DFT results

According to HSE06, a neutral Zr vacancy (17-fold site) in Zr5Pb3P in P63/mcm (36-atom cell) has a density of states within about 0.4 eV of the Fermi energy of 0.466 states/eV per atom.